Simulation summary

Task: estimate the LAK + Boltzmann transport with a constant mean free path result for LaNi4Si (space group Cmmm) (r2SCAN structure, axes c < a < b) (remark: the same calculation in r2SCAN missed its lab check).
Answer: Hall carrier concentration nH at 295 K (from the magnitude of the mean RH) 4.43 ×10²² cm⁻³ and μH(295 K) per nm of mean free path 1.13 cm²/Vs

Q: What does r2SCAN + Boltzmann transport with a constant mean free path give for Cu2SrAs2 (space group I4/mmm, tetragonal) (r2SCAN structure) (remark: this method missed its lab check)?
A: The Hall carrier concentration nH at 295 K (from the magnitude of the mean RH) is 1.65 ×10²² cm⁻³ and the μH(295 K) per nm of mean free path is 1.95 cm²/Vs.

Q: What does LAK + Boltzmann transport with a constant mean free path give for Heusler SnPt2Sc (r2SCAN structure) (remark: the same calculation in r2SCAN missed its lab check; the lattice has imaginary phonons at 295 K in one or more functionals)?
A: The Hall carrier concentration nH at 295 K (from the magnitude of the mean RH) is 31.1 ×10²² cm⁻³ and the μH(295 K) per nm of mean free path is 0.197 cm²/Vs.

Task: estimate the HSE06 + Boltzmann transport with a constant mean free path result for CsCl-type PdCa (space group Pm-3m, cubic) (r2SCAN structure) (remark: the same calculation in r2SCAN missed its lab check).
Answer: Hall carrier concentration nH at 295 K (from the magnitude of the mean RH) 4.77 ×10²² cm⁻³ and μH(295 K) per nm of mean free path 0.842 cm²/Vs

Task: estimate the LAK + Boltzmann transport with a constant mean free path result for CdRh2La2 (space group P4/mbm, tetragonal) (r2SCAN structure) (remark: the same calculation in r2SCAN missed its lab check).
Answer: Hall carrier concentration nH at 295 K (from the magnitude of the mean RH) 1.54 ×10²² cm⁻³ and μH(295 K) per nm of mean free path 1.72 cm²/Vs

Q: What does HSE06 + Boltzmann transport with a constant mean free path give for eta2-CuAl (space group C2/m) (r2SCAN structure, axes b < c < a) (remark: the same calculation in r2SCAN missed its lab check)?
A: The Hall carrier concentration nH at 295 K (from the magnitude of the mean RH) is 4.29 ×10²² cm⁻³ and the μH(295 K) per nm of mean free path is 1.19 cm²/Vs.

Task: estimate the HSE06 + Boltzmann transport with a constant mean free path result for MgGa2 (space group P63/mmc) (r2SCAN structure) (remark: the same calculation in r2SCAN missed its lab check).
Answer: Hall carrier concentration nH at 295 K (from the magnitude of the mean RH) 1.49 ×10²² cm⁻³ and μH(295 K) per nm of mean free path 2.52 cm²/Vs

Task: estimate the LAK + Boltzmann transport with a constant mean free path result for Pd3P (space group Pnma, orthorhombic) (r2SCAN structure, axes c < a < b) (remark: the same calculation in r2SCAN missed its lab check).
Answer: Hall carrier concentration nH at 295 K (from the magnitude of the mean RH) 7.41 ×10²² cm⁻³ and μH(295 K) per nm of mean free path 0.473 cm²/Vs

Task: estimate the LAK + Boltzmann transport with a constant mean free path result for hcp Pb (space group P63/mmc) (r2SCAN structure) (remark: the same calculation in r2SCAN missed its lab check).
Answer: Hall carrier concentration nH at 295 K (from the magnitude of the mean RH) 15.3 ×10²² cm⁻³ and μH(295 K) per nm of mean free path 0.471 cm²/Vs

Task: estimate the r2SCAN with spin–orbit coupling + Boltzmann transport with a constant mean free path result for CuPt7 (space group Fm-3m, cubic) (r2SCAN structure) (remark: the same calculation in r2SCAN missed its lab check; the mean Hall coefficient's sign depends on the scattering that is assumed).
Answer: Hall carrier concentration nH at 295 K (from the magnitude of the mean RH) 97.6 ×10²² cm⁻³ and μH(295 K) per nm of mean free path 0.108 cm²/Vs

Q: What does r2SCAN + Boltzmann transport with a constant mean free path give for CsCl-type PdMg (r2SCAN structure) (remark: this method missed its lab check; the lattice has imaginary phonons at 295 K in one or more functionals)?
A: The Hall carrier concentration nH at 295 K (from the magnitude of the mean RH) is 11.0 ×10²² cm⁻³ and the μH(295 K) per nm of mean free path is 0.709 cm²/Vs.

Task: estimate the HSE06 + Boltzmann transport with a constant mean free path result for In4NiSr (space group Cmcm, orthorhombic) (r2SCAN structure, axes a < c < b) (remark: the same calculation in r2SCAN missed its lab check).
Answer: Hall carrier concentration nH at 295 K (from the magnitude of the mean RH) 10.6 ×10²² cm⁻³ and μH(295 K) per nm of mean free path 0.357 cm²/Vs